Computed values

According to r2SCAN+rVV10 shifted to the HSE06 gap, ordered PbTe0.5S0.5 (R-3m, #166) has a calculated absorption onset energy minus bandgap of 0.29 eV, an energy at which direct absorption first reaches 10 per micrometre of 1.82 eV, a direct contribution to the absorption coefficient at 589 nm of 25 per μm and a η_max of an ideal 0.5 μm thick solar cell (direct transitions only) of 24.6 %. At the hybrid DFT (HSE06) level, K2PmSmSe4 (P2/m, #10) (remark: 4f levels left out) shows a calculated min. direct gap of 2.63 eV. At the r2SCAN+rVV10 level, PtRhTe3 (R-3m, #166) shows a hyperbolic window width of 0.00 eV and a ⟨ε_2^inter⟩ (800–2500 nm) of 29. At the hybrid DFT (HSE06) level, TlPuSiS4 (P-1) shows a calculated electronic band gap of 2.75 eV. At the DFT (r2SCAN) level, Ca2Sc3Pt4 (P21/c, #14) shows an unscreened plasma frequency of 2.54 eV, an RMS Fermi velocity of 3.10 ×10⁵ m/s, a product of resistivity and mean free path of 25.5 ×10⁻¹⁶ Ω m², a plasma frequency along the direction where it is lowest of 2.02 eV, a maximum plasma frequency of 2.87 eV and a ρ × λ (best axis) of 20.7 ×10⁻¹⁶ Ω m². At the DFT (r2SCAN) level, Mg2Ag4In3 (R-3m, #166) shows an Ag 4d orbital occupancy per atom of 9.8, an occupied Ag 4d band center relative to the Fermi level of -5.62 eV, an In 5s orbital occupancy per atom of 1.3, an occupied In 5s band center relative to the Fermi level of -6.02 eV, an In 5p orbital occupancy per atom of 2.8 and an occupied In 5p band center relative to the Fermi level of -3.06 eV. According to r2SCAN+rVV10, Ra2HfSe2S2 (I4/mmm, #139) has a Hf 5d orbital occupancy per atom of 2.7, a Se 4p orbital occupancy per atom of 5.2, an occupied Se 4p band center relative to the valence band maximum of -1.20 eV, a S 3p orbital occupancy per atom of 4.9 and an occupied S 3p band center relative to the valence band maximum of -2.48 eV. At the DFT (r2SCAN) level, Pt5Se4 (P21/c, #14) shows a D(E_F) of 0.31 per eV per atom. At the DFT (r2SCAN) level, Ag2V2O7 (C2/m, #12) shows an elastic constant C11 of 36.6 GPa, an elastic constant C12 of 33.4 GPa, an elastic constant C13 of 43.2 GPa, an elastic constant C22 of 140 GPa, an elastic constant C23 of 82.7 GPa and an elastic constant C33 of 105 GPa. According to DFT (r2SCAN), WNi2Ir2 (C2/m, #12) has a Ni-projected spin moment magnitude from a calculation with spin-orbit coupling of 0.20 μB and a total spin mag. moment incl. SO coupling of 0.55 μB per formula unit. According to DFT (r2SCAN), Ba2Pd4Al3 (Cmce, #64) has a D(E_F) of 0.45 per eV per atom. At the DFT (r2SCAN) level, Ra2OsO6 (Fm-3m, #225) shows an E_form of -2.04 eV/atom. According to r2SCAN+rVV10 shifted to the HSE06 gap, C15H24N2O4 (P1, #1) has a n at 589 nm along the indicatrix axis 44° from the crystallographic c axis of 1.58, a refractive index for 589 nm light polarised at an angle of 24° to the b-axis of 1.72 and a real part of the refractive index at 589 nm with the electric field 37° off the a axis of 1.77. According to DFT (r2SCAN), Ti4VRu5 (P4/mmm, #123) has a V–Ru nearest-neighbor distance of 2.62 Å and a Ti–Ru nearest-neighbor distance of 2.64 Å. According to DFT (r2SCAN), La6FeSn2 (Fm-3m, #225) has an electric field gradient V_zz at La of 16.1 ×10²¹ V/m², a η_Q(La) of 0.00, an unsigned quadrupole coupling constant (QCC) of La of 80.1 MHz, a highest pure quadrupole resonance frequency of lanthanum of 17.2 MHz, an electric field gradient V_zz at Fe of 0.00 ×10²¹ V/m² and an electric field gradient V_zz at Sn of 0.00 ×10²¹ V/m². According to r2SCAN+rVV10 shifted to the HSE06 gap, CaMgTe2 (Pmmn, #59) has a refractive index along the a axis at 589 nm of 2.81, a refractive index n_b at 589 nm of 2.84 and a real part of the refractive index for E ∥ c at 589 nm of 2.83.